Calculated properties

crystal, symmetry, system, functional, result, observed
IrO2, No. 205, -, DFT (r2SCAN), room-temperature resistivity 18 μΩ cm, IrO2 (P42/mnm): resistivity = 50 μΩ cm (300 K)
BeAg2SiS4, No. 121, -, DD-r²SCANH, theoretical band-gap energy 3.2 eV, -
MgYGaSn, No. 47, -, DFT (PBEsol), E_f -0.5 eV per atom, -
NaCuC2, No. 123, +1% uniaxial strain along [100], DFT (r2SCAN), E_strained − E_unstrained 0.216 meV per atom; uniaxial stress σ (positive in tension) 0.404 GPa, -